DFT results

1. gaseous MoF3(NH2)⁻, quartet, anion of: amidotrifluoromolybdenum: B2GP-PLYP-D3(BJ)//ωB97X-D3(BJ) (remark: the doublet is spin-contaminated, so the true gap may differ much) ΔE_elec (doublet − quartet) 0.33 eV
2. gaseous Ta(NMe2)⁺, quartet, cation of: (dimethylamido)tantalum: r²SCAN-D4//ωB97X-D3(BJ) (remark: the doublet is spin-contaminated, so the true gap may differ much; a ground state's spin is unsure) ΔE_elec (doublet − quartet) 0.23 eV
3. gaseous IrHCl2⁺, quartet, cation of: dichlorohydridoiridium: r²SCAN-D4//ωB97X-D3(BJ) (remark: the doublet is spin-contaminated, so the true gap may differ much) ΔE_elec (doublet − quartet) 0.16 eV
4. gaseous MoCpCl2, name: dichloro(cyclopentadienyl)molybdenum: ωB97M-V//ωB97X-D3(BJ) (remark: the doublet is spin-contaminated, so the true gap may differ much) ΔE_elec (doublet − quartet) 0.21 eV
5. gaseous Rh(Me-amd)⁻, quartet, anion of: (N,N'-dimethylacetamidinato)rhodium: PBE0-D3(BJ)//ωB97X-D3(BJ) (remark: the doublet is spin-contaminated, so the true gap may differ much; a ground state's spin is unsure) ΔE_elec (doublet − quartet) 0.06 eV
6. gaseous MoCl3I⁻, quartet, anion of: trichloroiodomolybdenum: r²SCAN-D4//ωB97X-D3(BJ) (remark: the doublet is spin-contaminated, so the true gap may differ much) ΔE_elec (doublet − quartet) 0.50 eV
7. gaseous MoO(Me-amd), name: (N,N'-dimethylacetamidinato)oxomolybdenum: ωB97M-V//ωB97X-D3(BJ) (remark: the doublet is spin-contaminated, so the true gap may differ much) ΔE_elec (doublet − quartet) 0.40 eV
8. gaseous Nb(O)H⁻, quartet, anion of: hydridooxoniobium: ωB97M-V//ωB97X-D3(BJ) (remark: the doublet is spin-contaminated, so the true gap may differ much; a ground state's spin is unsure) ΔE_elec (doublet − quartet) 0.07 eV
9. gaseous RuOI, name: iodooxoruthenium: PBE0-D3(BJ)//ωB97X-D3(BJ) (remark: the doublet is spin-contaminated, so the true gap may differ much; a ground state's spin is unsure) ΔE_elec (doublet − quartet) 0.19 eV
10. gaseous V(OH)3⁻, quartet, anion of: trihydroxovanadium: ωB97M-V//ωB97X-D3(BJ) (remark: the doublet is spin-contaminated, so the true gap may differ much) ΔE_elec (doublet − quartet) 0.49 eV